First-principles data

Crystal  Space group  System  Theory  CBM effective mass [m_0]
CaRhO6Br  P312  on the lattice of SrRhO6Br  EV93  2.03
rhombohedral Li2MgCdN2  No. 160  lattice fixed to that of Li2MgZnN2  HSEsol  0.24